Simulation summary

| Formula | Space group | System | Functional | Density of states within about 0.4 eV of the Fermi level [states/eV per atom] |
|---|---|---|---|---|
| Ca2YCu4Ge4 | C2/m | substitutional Hf impurity at the Ca site (Hf_Ca), 1 out of 6 | SOGGA11 | 0.349 |
| Mg3Ir2RhIn3 | P-62m | neutral interstitial B (B_i), 27-atom host supercell | r2SCAN | 0.375 |